DFT results

1. U3O7S (space group Pm): r2SCAN+U dNN(U–O) 2.01 Å, dNN(U–S) 2.54 Å
2. Ca2Au5Si (space group #107): r²SCAN real permittivity ε′ at 633 nm -9.4, imaginary part of the dielectric constant at a wavelength of 633 nm 15